[LDA on r2SCAN geometries] cadmium telluride (CdTe) (F-43m), slip by 1/2[1-10] on (110) (remark: not checked against measurements): unstable stacking energy, atoms relaxed laterally as well as along the fault normal = 558 mJ/m²